{"compound": "reaction Ru(acac)2(CO)2* + H* → Ru(acac)(CO)2* + Hacac* on Ru(0001)", "system": "Hacac: acetylacetone (enol), acac: acetylacetonate", "method": "harmonic transition-state theory on optB88-vdW//rev-vdW-DF2", "remark": "the same calculation in rev-vdW-DF2 missed its lab check on barriers; a ligand is bound by another atom than usual; a lower path, on which other bonds change too, may exist; an H atom lies under the surface at this top, so a lower path may exist; only an estimate, as no saddle converged", "log10 of the backward rate constant in s⁻¹ (300 °C, per site at unit coverages)": -2.0}
{"compound": "H2* → 2H* step on Rh(111) precovered with hexafluoroacetylacetonate (hfac) at 1.9 per nm²", "system": "1.57 nm² cell, hfac: hexafluoroacetylacetonate", "method": "harmonic transition-state theory on r2SCAN+rVV10//rev-vdW-DF2", "remark": "the same calculation in rev-vdW-DF2 missed its lab check on clean surfaces' barriers; the slab's lower magnetic state isn't used", "log10 of the backward rate constant in s⁻¹ (300 °C, per site at unit coverages)": 9.3, "log10 of the reaction probability per collision from the gas (300 °C, if the layer doesn't block it)": 0.0}